## VY3O6 (Cmc21)
r2SCAN+U results
atomic volume: 13 A^3/atom